DFT results

* clean TiN(100), surface Ti atom (bonded to 5 N, and to F of the adsorbate; level with the adsorbate-free surface's top heavy atom; one of 4 alike) beside the adsorbed product of the step MoF6 → MoF5* + F*, 0.86 nm⁻² coverage: r2SCAN+rVV10 (remark: the program warned about the relaxation's electronic state; may be in another magnetic state; the product may have lower forms) shortest Ti–N bond length 2.07 Å, Ti-N bond length (max) 2.16 Å, Ti–F bond length to the adsorbate 2.02 Å